Simulation summary

1. ScPd4Au4 (I4/mmm): r²SCAN elastic constant (C11) 244 GPa, elastic constant (C12) 107 GPa, elastic constant (C13) 138 GPa, elastic constant (C33) 198 GPa, elastic constant (C44) 67.6 GPa, elastic constant (C66) 35.1 GPa
2. BaCa2Au4 (Immm): r²SCAN nearest neighbours (Au–Au) 2.86 Å, nearest neighbours (Ca–Au) 3.03 Å, nearest neighbours (Ba–Au) 3.39 Å
3. MgCuBi (P6_3mc): r²SCAN resistivity times mean free path along worst axis 37.7 ×10⁻¹⁶ Ω m²
4. C24H26O6S2 (P-1): r²SCAN+SOC valence spin splitting 0.00 meV, valence spin splitting coefficient α 0.00 eV Å, conduction spin splitting 0.00 meV, conduction spin splitting coefficient α 0.00 eV Å